{"compound": "(V_N + 2H) defect near the interface of Si3N4 on the polar surfaces of GaN", "system": "1.4 Å into the GaN from interface 1, the Ga face, (0001), of GaN against Si3N4", "method": "r2SCAN", "remark": "one site in one model; its depth differs with its charge; not checked against measurements", "binding energy (positive if bound) relative to 2 separate atoms of interstitial H 4.9 Å into the GaN (Fermi level at the CBM of GaN) [eV]": 2.89}